| formula | symmetry | system | observed | method | result |
|---|---|---|---|---|---|
| Cs₂MgSnTe₄ | I4̄2m | - | - | DD-RSH-CAM with spin-orbit coupling | calculated band gap 2.1 eV |
| Ca₂Al₇ | R3̄m | (011̄5)-oriented surface | - | DFT (r2SCAN) | surface energy 0.9 J/m² |
| orthorhombic Gd₂TiO₅ | - | Na in an interstitial position (Naᵢ) | - | DFT (r2SCAN) | volume that one added Na atom takes up 8.1 Å³; change of the cell's net moment with one Na atom added 0.19 μB |
| Ag₂₆ZnF₂₇ | Fm3̄m | (100)-oriented surface | - | DFT (r2SCAN) | work function 4.7 eV |
| Ti₂CuIn | I4/mmm | - | - | r2SCAN+rVV10 | density 6.92 g/cm³; energy above competing phases 35 meV/atom; cohesive energy 4.35 eV/atom; states at Fermi level 0.40 per eV per atom |
| PbSb2O6-type CaSb₂O₆ | - | - | - | DD-r2SCANH with spin-orbit coupling | excess of the least direct gap over the band gap by DD-r2SCANH 0.31 eV |
| SrPt₂As₂ | P2₁/c | (212̄)-oriented surface | - | r2SCAN+rVV10 | surface energy 1.0 J/m² |
| Co₃Al₂B₂ | Cmmm | - | - | DFT (r2SCAN) | energy of the cheapest swap of two unlike atoms 2.21 eV |
| half-Heusler LiInGe | - | spin polarisation off | - | r2SCAN+rVV10 | density 5.18 g/cm³; cohesive energy 3.10 eV/atom; states at Fermi level 0.001 per eV per atom |
| MgHgSe2 | Pmn21 | - | - | r2SCAN+rVV10 | flatness of the equilibrium shape 1.36; mean surface energy of the equilibrium shape 0.42 J/m² |
| Nd₂Rh₄In₃ | Cmce | (011)-oriented surface | - | DFT (r2SCAN) | surface energy 1.4 J/m² |
| hexagonal La₂O₃ | P3̄m1 | - | band gap 6.0 eV (approximate), density 6.51 g/cm³ (theoretical full density); La2O3 (C-form, Ia-3): optical gap 5.6 eV (film, onset of strong absorption, UV absorption edge) | r2SCANh | calculated least direct gap 5.16 eV; calculated band gap with spin-orbit coupling 5.03 eV; density 6.61 g/cm³; energy above competing phases -471 meV/atom |
| stannite-type Cu₂CdSnTe₄ | - | - | - | hybrid DFT (HSE06) | calculated least direct gap 0.69 eV |
| ZnTi₃N₂ | P6₃/mmc | single chlorine impurity atom | - | DFT (r2SCAN) | heat of solution of Cl on N's site 1.07 eV; heat of solution of Cl on N's site at saturation 3.55 eV; change of volume by one atom of Cl on N's site 7.2 Å³ |
| Hf₃NbB₄ | Amm2 | - | - | DFT (r2SCAN) | volume 12 Å³ per atom |
| Ba₂GeTe₂Se₂ | P2₁/m | (101̄)-oriented surface | - | r2SCAN+rVV10 | ionization energy 4.3 eV |